First-principles data

compound	symmetry	functional	energy of formation [eV/atom]
ZnGeAsP	#24	DFT-PBE	-0.2
BaSrZrRuO₆	#216	DFT-PBEsol	-2.7